{"formula": "BaSrAuO₂I", "sg": "No. 12", "xc": "DFT (PBEsol)", "remark": "doubtful", "electron band mass [m₀]": 0.62}
{"formula": "ZnSiPSb", "sg": "Cc", "xc": "PBEsol+D3(BJ)", "electron band mass [m₀]": 0.37}
{"formula": "InGaAlAs3", "sg": "Imm2", "xc": "DFT (PBEsol)", "electron band mass [m₀]": 0.04}
{"formula": "MgAu₂Se₄", "sg": "No. 88", "xc": "r2SCAN+D3(BJ)", "electron band mass [m₀]": 0.75}
{"formula": "Sr₂TlTaO₆", "sg": "No. 225", "xc": "LAK", "electron band mass [m₀]": 0.36}
{"formula": "Tl₂PbI₃Cl", "sg": "No. 8", "xc": "DFT (PBEsol)", "electron band mass [m₀]": 0.46}
{"formula": "SrCaOTe", "sg": "No. 186", "xc": "DFT (PBEsol)", "electron band mass [m₀]": 0.33}
{"formula": "KAlSbH", "sg": "No. 160", "xc": "WC", "electron band mass [m₀]": 0.34}
{"formula": "ordered CsNa₀.₇₅Li₀.₂₅Se", "sg": "No. 121", "xc": "DFT (PBEsol)", "electron band mass [m₀]": 0.24}
{"formula": "ordered TlHf₀.₅Zr₀.₅S₂Cl", "sg": "No. 6", "xc": "BEEF-vdW", "electron band mass [m₀]": 1.05}
{"formula": "Pb₆CdS₇", "sg": "No. 139", "xc": "DFT (PBEsol)", "electron band mass [m₀]": 0.29}
{"formula": "RbNa2CuO2", "sg": "I4/mmm", "xc": "DFT (PBEsol)", "electron band mass [m₀]": 0.71}
{"formula": "In₄BAsP₂Sb₂", "sg": "No. 8", "xc": "hybrid DFT (HSE06)", "remark": "doubtful", "electron band mass [m₀]": 0.06}
{"formula": "Rb2VF4", "sg": "I4/mmm", "xc": "DFT (r2SCAN)", "electron band mass [m₀]": 0.52}
{"formula": "La₂Te₃", "sg": "No. 167", "xc": "hybrid DFT (HSE06)", "electron band mass [m₀]": 0.78}
{"formula": "CaGe₂Br₆", "sg": "No. 166", "xc": "r2SCAN+rVV10", "electron band mass [m₀]": 0.42}
{"formula": "SrNa₂SiS₃Se", "sg": "No. 8", "xc": "hybrid DFT (HSE06)", "electron band mass [m₀]": 0.28}
{"formula": "Ba2Lu2AgAuSe2Te4", "sg": "Amm2", "xc": "DFT (r2SCAN)", "electron band mass [m₀]": 0.54}
{"formula": "Lu2Sc3In2N7", "sg": "R3m", "xc": "DFT (PBEsol)", "electron band mass [m₀]": 0.40}
{"formula": "CdCoSnSe₄", "sg": "No. 82", "xc": "hybrid DFT (HSE06)", "remark": "not the ground state", "electron band mass [m₀]": 0.16}
{"formula": "ordered Cd₀.₇₅Hg₀.₂₅Se₀.₆₂₅Te₀.₃₇₅", "sg": "No. 156", "xc": "MGGAC", "electron band mass [m₀]": 0.13}
{"formula": "InBiS₄", "sg": "No. 13", "xc": "AK13", "electron band mass [m₀]": 0.34}
{"formula": "ordered In₀.₂₅Al₀.₇₅As₀.₇₅Sb₀.₂₅", "sg": "No. 156", "xc": "DFT (LDA)", "electron band mass [m₀]": 0.08}
{"formula": "Sc₅InAlN₇", "sg": "No. 160", "xc": "DFT (PBEsol)", "electron band mass [m₀]": 0.37}
{"formula": "MgCd2Zn2S5", "sg": "Imm2", "xc": "TM", "electron band mass [m₀]": 0.19}
{"formula": "B₄P₂AsSb", "sg": "No. 115", "xc": "DFT (LDA)", "electron band mass [m₀]": 0.30}
{"formula": "Al₂VAsO₈", "sg": "No. 216", "xc": "mBJ", "electron band mass [m₀]": 5.77}
{"formula": "ordered CdSiP₁.₅Sb₀.₅", "sg": "No. 5", "xc": "DFT (r2SCAN)", "electron band mass [m₀]": 0.23}
{"formula": "ordered Ba₀.₅Sr₀.₅PbO₂", "sg": "No. 123", "xc": "HSE03", "electron band mass [m₀]": 0.17}
{"formula": "ordered Mg₀.₅Zn₀.₅Te₀.₂₅S₀.₇₅", "sg": "No. 8", "xc": "DFT (r2SCAN)", "electron band mass [m₀]": 0.23}
{"formula": "Sr₂PdSe", "sg": "No. 166", "xc": "DFT (PBEsol)", "electron band mass [m₀]": 0.16}
{"formula": "YLuO4", "sg": "C2/m", "xc": "DFT (PBEsol)", "remark": "doubtful", "electron band mass [m₀]": 3.01}